Formula, Case, Method, Remark, TS Ru···C distance (bond cleavage) [Å], "abs(ν_imag) at the TS, rigid slab [cm⁻¹]", Bader charge on the adsorbate in the transition state (net) [e], Zero-point energy contribution to the forward activation barrier [eV]
reaction Ru(CH2CHCHCH2)(PhEt)* → Ru(PhEt)* + CH2CHCHCH2* on Ru(0001), PhEt: ethylbenzene, rev-vdW-DF2, DFT didn't follow the whole path, 3.28, 63, -0.85, -0.10